Simulation summary

We ran DFT (PBEsol) on Rh5Sn [C2/m, monoclinic] and found that its electronic DOS in a window of about ±0.2 eV centered on the Fermi energy is 1.352 states/eV per atom.

When a film with its surfaces parallel to the (100) planes of ScPd7Ge2 (about 8 Å thick, orientation given in the ordered crystal's axes, with platinum in place of the outermost palladium) is calculated with BEEF-vdW, the electronic DOS in a window of about ±0.2 eV centered on the Fermi energy is 0.377 states/eV per atom.

When the (100) surface of CaRh2GeP [I4mm] (4.0 Å film) is calculated with MS0, the electronic DOS in a window of about ±0.2 eV centered on the Fermi energy is 0.536 states/eV per atom.

We ran BLYP on the (100) face of Ni2CuIn [I-4m2, tetragonal] (t_film = 9.3 Å) and found that its electronic DOS in a window of about ±0.2 eV centered on the Fermi energy is 0.714 states/eV per atom.